Computed values

When In-site C (C_In) in InAl7N8 (Cm) (chemically ordered alloy) is calculated with DD-RSH-CAM (remark: a charge may not be stable; this method missed its lab check), the transition level above valence band (+1/0) is 4.35 eV, the transition level below conduction band (+1/0) is 0.87 eV, the transition level above valence band (0/-1) is 4.56 eV and the transition level below conduction band (0/-1) is 0.67 eV.
When dissociative electron attachment to gas-phase HfH4 yielding H⁻ and HfH3 is calculated with ωB97M-V//ωB97X-D3(BJ) (remark: not checked against measurements), the thermochemical threshold energy at 0 K is 2.63 eV.